Calculated properties

Crystal; System; Theory; Remark; Apparent activation energy relative to the separated reactants [eV]; Activation energy Ea referenced to the adsorbed state [eV]; Transition-state destabilization by the inhibitor (positive if raised), inhibited minus uninhibited surface at their respective best sites [eV]; Reaction energy with the products still adsorbed, referenced to the separated reactants [eV]; E(separated products) − E(separated reactants) [eV]
a-SiO2 with an OH site density of 4.1 sites/nm²; "reaction O-H* + HfCl4 → O-HfCl3* + HCl at a full inhibitor layer of dichlorodimethylsilane (bound by SiMe2Cl2 + H* → SiC2H6Cl* + HCl; 2.8 per nm²), less one molecule per cell,, 1.45 nm² supercell"; optB88-vdW//r2SCAN+rVV10; "not checked against measurements; one patch of a glass that a learned potential made; the slab has a lower form"; -0.30; 0.66; 0.39; -0.48; -0.31